r2SCAN ΔSCF run on monoclinic hafnia, Sc_Hf–Ta_Hf, charge 0, atom: Ta with 7 O at 1.93 to 2.22 Å, part of the defect (remark: such values missed their lab check, which had only other elements; the frozen core may make Ta's shifts 10 to 20% too large) finished: Ta 4f core-level shift with respect to Ta_Hf in the +1 charge state = -0.28 eV, initial-state contribution to the Ta 4f core-level shift relative to substitutional Ta on the Hf site in charge state +1 = -0.29 eV, core-hole screening contribution to the Ta 4f binding-energy shift with respect to substitutional Ta_Hf with charge +1 = 0.01 eV